Simulation summary

r2SCAN+U run on cubic MoAl3O6 (space group No. 206) finished: shear modulus = 80 GPa, Young's modulus = 210 GPa
DFT-r2SCAN run on tetragonal ReWTa (space group No. 107) finished: shear modulus = 144 GPa, Young's modulus = 374 GPa
r2SCAN+rVV10 run on Ge2Te (space group Cmcm) finished: shear modulus = 21 GPa, Young's modulus = 53 GPa
r2SCAN+U run on Sr3LaMo3O12 (space group P-1) finished: shear modulus = 54 GPa, Young's modulus = 141 GPa
DFT-r2SCAN run on trigonal Co9Ta2Si (space group No. 164) finished: shear modulus = 91 GPa, Young's modulus = 241 GPa
DFT-r2SCAN run on Mn4GeSi3 (space group R3) finished: shear modulus = 100 GPa, Young's modulus = 250 GPa
r2SCAN+rVV10 run on orthorhombic InZn2Au (space group No. 59) finished: shear modulus = 25 GPa, Young's modulus = 69 GPa
r2SCAN+U run on cubic V2SiO4 (space group No. 227) finished: shear modulus = 109 GPa, Young's modulus = 278 GPa